| Crystal | Space group | Case | Method | Remark | Calculated band gap [eV] |
|---|---|---|---|---|---|
| LaYSi<sub>2</sub>O<sub>7</sub> | C2/m | C2 ordered phase, 67% dissimilar pairs | HSE06 | - | 6.43 |
| Cs3RbLi2BiAs | P3m1 | - | sX-LDA | doubtful: the gap is so narrow that the bands may be crossed or inverted | 0.12 |
| TeSe<sub>2</sub> | P4<sub>1</sub>2<sub>1</sub>2 | - | HSE12 | - | 1.39 |
| Ga<sub>4</sub>AlInN<sub>6</sub> | R3 | +2% equibiaxial strain in (11-20), other strain components zero | r2SCAN | - | 1.85 |